{"compound": "amorphous indium gallium zinc oxide with an atomic ratio of In:Ga:Zn = 3:2:1", "system": "In atom (bonded to 6 O; 2.56 Å from the defect) at interstitial H (charge -1; as a hydroxyl; nearest metals In at 2.6 Å, Ga at 2.6 Å, In at 2.6 Å, In at 2.6 Å and Ga at 2.9 Å)", "method": "r2SCAN", "remark": "not checked against measurements; a learned potential made the glass; it may ionize in a larger cell; metals trap two of the electrons, and in HSE06 such forms are almost never as stable as charge +1; without the cell's charged background, about 0.2 eV higher per unit of positive charge; with the core hole its sign may differ", "initial-state In 1s binding-energy shift (relative to its element's mean in the defect-free film) [eV]": -0.25, "initial-state In 1s binding-energy shift (relative to the same atom without the defect) [eV]": 0.15}
{"compound": "non-crystalline In-Zn oxide of metal composition In:Zn = 2:1", "system": "In atom (bonded to 5 O; 3.41 Å from the defect) at an O vacancy with one H 2.7 Å away (charge -1; as H on metal; the missing O was bonded to 3 In and 1 Zn; the metals nearest to the vacant site are In at 1.5 Å, In at 2.1 Å, Zn at 2.2 Å, In at 2.4 Å and In at 3.7 Å)", "method": "r2SCAN", "remark": "not checked against measurements; a learned potential made the glass; it may ionize in a larger cell; metals trap two of the electrons, and in HSE06 such forms are almost never as stable as charge +1; without the cell's charged background, about 0.2 eV higher per unit of positive charge; with the core hole its sign may differ", "initial-state In 1s binding-energy shift (relative to its element's mean in the defect-free film) [eV]": -0.32, "initial-state In 1s binding-energy shift (relative to the same atom without the defect) [eV]": 0.02}